TM run on α-PbBiVO5, pressurized to 10 GPa finished: calculated minimum direct band gap = 2.786 eV
MACE-MPA-0 (machine-learned potential) run on CaPb2SnTe4 (P4/mmm), biaxially strained by +1.2% in the (001) plane finished: strain energy = 2.886 meV per atom, mean in-plane normal stress in the tension-positive convention = 1.094 GPa
MS1 run on KLi2F3 (Immm) finished: enthalpy of formation = -2.9 eV/atom
mBJ run on SnSi2Ge3 (I-4m2) finished: harmonic mean of the directional hole effective masses = 0.140 m_e